DFT results

We ran r2SCAN meta-GGA on a Ti atom (bonded to 2 C at 2.02 Å, 1 O at 2.05 Å and 2 Al at 2.83 to 2.91 Å; bonded to the added O; 2.2 Å into the electrode from the electrode's outer plane) at interstitial O (4.1 Å into the electrode from the electrode's outer plane) in a stack of monoclinic HfO2(001) sandwiched between Ti3AlC(001) electrodes (remark: one small model of the interface; the stack's own moments are left out) and found that its ground-state net Bader charge on the titanium atom is 1.37 e.
When the reaction SiCl3* → SiCl2* + Cl* on Sc/Si-terminated ScSi(010) (axes c < a < b) is calculated with harmonic transition-state theory on optB88-vdW//rev-vdW-DF2 (remark: the same calculation in rev-vdW-DF2 missed its lab check on barriers; the program warned about an electronic state; the saddle has no imaginary mode on a rigid slab; the barrier may be too low, as DFT didn't follow the whole path), the log₁₀ of the forward rate constant kf (s⁻¹) at 200 °C is 12.3, the log₁₀ of the forward rate constant kf (s⁻¹) at 300 °C is 12.3, the log₁₀ of the forward rate constant kf (s⁻¹) at 400 °C is 12.3 and the log10 of the backward rate constant in site⁻¹ s⁻¹ at 300 °C and unit coverages is 0.9.
We ran r²SCAN with semicore states on an In atom (bonded to 6 O at 2.06 to 2.45 Å) in a-InGaZnO (In:Ga:Zn = 3:1:1) (defect-free quenched configuration #1) (remark: such values missed their lab check, which had only other elements; a learned potential made the glass) and found that its ¹¹⁵In NQCC (C_Q) is 71 MHz.
When the decomposition of surface-bound MoOI to surface-bound MoI and oxygen adatom on Mo(110) is calculated with optB88-vdW//rev-vdW-DF2 (remark: the same calculation in rev-vdW-DF2 missed its lab check), the activation barrier relative to the adsorbed reactant is 0.38 eV.
We ran HISS on the (Ge_Si + V_N) complex in β-silicon nitride [P6_3/m] (N site, CN = 3 (Si), d_avg = 1.73 Å, M = 1 μB (q = 0), 0 μB (q = -1), metastable at q = -1) (remark: such values missed their lab check) and found that its vertical transition energy for radiative electron capture, initial charge state 0 is 1.83 eV, its vertical photoionization energy for electron emission from charge state -1 is 4.29 eV, its vertical emission energy for radiative hole capture at charge state -1 is 2.33 eV and its Franck-Condon photoionization energy for hole release from charge 0 is 4.79 eV.
We ran HSE06 on r²SCAN+rVV10 geometries on rocksalt-structured AlN with substitutional Ge (12.5% of cation sites) and charge-compensating cation vacancies (4.17% of cation sites) (relaxed lattice parameters and positions (zero stress), one Al40Ge6N48 SQS, no configurational averaging) (remark: the same calculation in r2SCAN+rVV10 missed its lab check) and found that its ΔE relative to wurtzite is 336.2 meV per formula unit.
When HF2⁻-induced rupture of the Si–Si bond in the model SiGe cluster SiH(GeH3)2-SiH3 in water (3 additional explicit H₂O, etchant at 1 mol L⁻¹, associative reaction path) is calculated with PBE0-D3(BJ)/SMD//B3LYP-D4 (remark: this method missed its lab check), the Gibbs free energy of the reactant complex relative to the separated reactants at 25 °C is 28.7 kJ mol⁻¹, the ΔG_TS1 vs. isolated reactants (Si–F bond making plus 2 H transfers, T = 25 °C) is 76.6 kJ mol⁻¹, the G(first intermediate, adduct) − G(separated reactants) at 25 °C is 65.1 kJ mol⁻¹, the ΔG of the second intermediate vs. separated reactants (bond broken, new group bound to the center, 25 °C) is 118.3 kJ mol⁻¹, the ΔG(separated reactants → TS3) at 25 °C with 2 H transfers in TS3 is 126.3 kJ mol⁻¹ and the Gibbs free energy of the product complex relative to the separated reactants at 25 °C is -16.1 kJ mol⁻¹.
When the decomposition of surface-bound CHCHCH to surface-bound CHCHC and hydrogen adatom on Rh(211) is calculated with RPBE//rev-vdW-DF2 (remark: not checked against measurements), the ΔEr (each adsorbed species calculated separately) is -0.58 eV.
When Hf(HI)(NH)* → Hf(NH)* + HI* on Hf/N-terminated HfN(100) is calculated with r²SCAN+rVV10//rev-vdW-DF2 (remark: the same calculation in rev-vdW-DF2 missed its lab check; the program warned about an electronic state; freeing the products takes more than this barrier; a reactant or product has no intact minimum; further bonds break past the saddle), the activation barrier relative to the adsorbed reactant is 0.59 eV.
When an O atom (bonded to 1 In and 3 Zn; 3.02 Å from the defect) at an O vacancy (charge +2; the missing O was bonded to 1 In and 3 Zn; nearest metals Zn at 2.0 Å, Zn at 2.2 Å, In at 2.4 Å, Zn at 2.7 Å and Zn at 3.3 Å) in amorphous In-Zn oxide (In:Zn = 1:2) is calculated with LAK on r²SCAN geometries (remark: such values missed their lab check; a learned potential made the glass; includes a lasting rearrangement of the glass), the ¹⁷O quadrupole coupling constant (C_Q) is 4.61 MHz.
We ran r²SCAN ΔSCF on r²SCAN+rVV10 geometries on a Cl atom (in Cl2P; bonded to P; one of 2 alike) of reacted PCl3 (split into Cl2P (on Si) and Cl (on Si)) on Si(100)-(2×1) with two H atoms per dimer, one at each end (areal coverage of 0.85 per square nanometer) (remark: not checked against measurements; other products may be lower) and found that its Cl 2p3/2 binding energy shift relative to Cl bonded to P in gas-phase PCl3 is -2.23 eV, its Cl 2p3/2 BE shift, initial-state part (reference: Cl bonded to P in gas-phase PCl3) is -0.47 eV and its core-hole screening part of the Cl 2p3/2 CLS relative to Cl bonded to P in an isolated PCl3 molecule is -1.76 eV.
We ran scalar-relativistic r²SCAN on an isolated pair of neutral Al and Sr atoms (lowest electronic state found, classical scattering by the repulsive part of the potential, Sr striking Al at rest, by laboratory energy) (remark: not checked against measurements) and found that its stopping cross section due to elastic nuclear collisions at 425 eV is 604 eV Å², its stopping cross section due to elastic nuclear collisions at 1274 eV is 987 eV Å², its stopping cross section due to elastic nuclear collisions at 4247 eV is 1570 eV Å² and its stopping cross section due to elastic nuclear collisions at 12742 eV is 2170 eV Å².
When SiH* → H* + Si* on F-precovered Ru(0001) (11.8 F/nm²) (simulation cell of 1.02 nm² in the surface plane) is calculated with harmonic transition-state theory on RPBE//rev-vdW-DF2 (remark: an adsorbed state may be short-lived; only an estimate, as no saddle converged), the log₁₀ of the forward rate constant kf (s⁻¹) at 200 °C is 3.8, the log₁₀ of the forward rate constant kf (s⁻¹) at 300 °C is 5.4 and the log₁₀ of the forward rate constant kf (s⁻¹) at 400 °C is 6.6.
We ran HSE06//r²SCAN+rVV10 on the reaction S(surface) + O2(g) → 2 O(surface) + 1/2 S2(g) on MoS2 monolayer after replacement of 2.9 S/nm² with 2 O per S (lateral cell area of 1.40 nm²) (remark: not checked against measurements; a rebuilt layer, which a real surface needn't reach; this coverage is unstable against its neighbours, or a lower structure was missed) and found that its avg. reaction energy, zero to current coverage is -0.61 eV.
We ran r2SCAN meta-GGA on diffusion of interstitial hydrogen in α-quartz silicon dioxide (path: the lowest for long-range travel along one line, charge -1) (remark: a rival form or path lies close; not checked against measurements) and found that its lowest principal value of the elastic dipole difference, saddle point minus orientation-averaged ground state (positive = expansive) is -2.5 eV, its middle eigenvalue of ΔP = P_saddle − ⟨P_ground state⟩, with ⟨ ⟩ the average over orientations (positive for lattice expansion) is -1.7 eV and its max. principal value of the migration dipole tensor, transition state minus orientational average of the ground state (> 0 for expansion) is 1.0 eV.
When a wurtzite AlN(0001) capacitor with shorted MoSi2(110) electrodes (8 cation planes thick, tetragonal MoSi2 strained to fit the film, abrupt single-domain model, polarized from bottom to top, with one N moved from the film's outermost layer into the electrode at the bottom interface, one per 75 Å², neutral cell) is calculated with LDA on r²SCAN+rVV10 geometries (remark: not checked against measurements; an electrode reconstructed), the N transfer energy from the film into the electrode is 3.19 eV.